First-principles data

* monoclinic Ge2Pb7Sn3 (space group Cm, no. 8): PET-OMat-S (machine-learned potential) volume per atom 38.4 Å³ per atom